Calculated properties

With r²SCAN-D4//ωB97X-D3(BJ), we obtain for cleavage of the RuH(CO)–H bond in gas-phase RuH₂(CO) (remark: not checked against measurements) a bond dissociation energy at 0 K of 2.92 eV.

Calculations on cleavage of the GaI–I bond in gas-phase GaI₂ with PBE0-D3(BJ)//ωB97X-D3(BJ) (remark: not checked against measurements) yield a bond dissociation energy at 0 K of 1.20 eV.

Calculations on the gas-phase dissociation In(CF3)2 → In(CF3) + CF3 with B2GP-PLYP-D3(BJ)//ωB97X-D3(BJ) (remark: not checked against measurements) yield a bond dissociation energy at 0 K of 0.74 eV.

Calculations on cleavage of the Ni(NH₂)–I bond in gas-phase NiI(NH₂) with ωB97M-V//ωB97X-D3(BJ) (remark: not checked against measurements) yield a bond dissociation energy at 0 K of 2.90 eV.

With B2GP-PLYP-D3(BJ)//ωB97X-D3(BJ), we obtain for the gas-phase dissociation InMe2(AsH3) → InMe2 + AsH3 (remark: not checked against measurements) a bond dissociation energy at 0 K of 0.23 eV.

Calculations on the gas-phase dissociation BrCN → CBr + N (parent molecule: cyanogen bromide) with B2GP-PLYP-D3(BJ)//ωB97X-D3(BJ) (remark: not checked against measurements) yield a bond dissociation energy at 0 K of 8.06 eV.

Calculations on the gas-phase dissociation SnMe(vinyl) → Sn(vinyl) + CH3 with r²SCAN-D4//ωB97X-D3(BJ) (remark: not checked against measurements) yield a bond dissociation energy at 0 K of 2.18 eV.

Calculations on the gas-phase dissociation nBu → 1-C4H8 + H (parent molecule: butyl radical) with ωB97M-V//ωB97X-D3(BJ) (remark: not checked against measurements) yield a bond dissociation energy at 0 K of 1.40 eV.

With B2GP-PLYP-D3(BJ)//ωB97X-D3(BJ), we obtain for cleavage of the MnCl₂–O bond in gas-phase MnOCl₂ (remark: not checked against measurements; spin-contaminated) a bond dissociation energy at 0 K of 1.59 eV.

Calculations on the gas-phase dissociation i-C4H10 → iPr + CH3 (parent molecule: isobutane) with CCSD(T)//ωB97X-D3(BJ) (remark: not checked against measurements) yield a bond dissociation energy at 0 K of 3.71 eV.

Calculations on the dissociation of gaseous CF₃CH=CHF into CHFCHCF₂ and F (parent molecule: (E)-1,3,3,3-tetrafluoropropene) with PBE0-D3(BJ)//ωB97X-D3(BJ) (remark: not checked against measurements) yield a bond dissociation energy at 0 K of 4.73 eV.

Calculations on the gas-phase dissociation BEtCl → BCl + C2H5 with CCSD(T)//ωB97X-D3(BJ) (remark: not checked against measurements) yield a bond dissociation energy at 0 K of 2.48 eV.

Calculations on the gas-phase dissociation IrCp(C4H6) → Ir(C4H6) + Cp (ligand: butadiene) with B2GP-PLYP-D3(BJ)//ωB97X-D3(BJ) (remark: not checked against measurements) yield a bond dissociation energy at 0 K of 5.73 eV.

Calculations on the gas-phase dissociation n-C3F7 → CF3CF2CF + F (parent molecule: heptafluoropropyl radical) with ωB97M-V//ωB97X-D3(BJ) (remark: not checked against measurements) yield a bond dissociation energy at 0 K of 4.73 eV.

With CCSD(T)//ωB97X-D3(BJ), we obtain for the gas-phase dissociation TiCl3(OMe) → TiCl2(OMe) + Cl (remark: not checked against measurements; some of this molecule's thresholds have a large triples correction) a bond dissociation energy at 0 K of 4.10 eV.

Calculations on cleavage of the BHBr–H bond in gas-phase BH₂Br with PBE0-D3(BJ)//ωB97X-D3(BJ) (remark: not checked against measurements) yield a bond dissociation energy at 0 K of 4.26 eV.